{"formula": "TaNbON (75% Ta)", "sg": "#14", "case": "random solid solution", "xc": "DFT-r2SCAN", "V/N [Å³ per atom]": 10.7}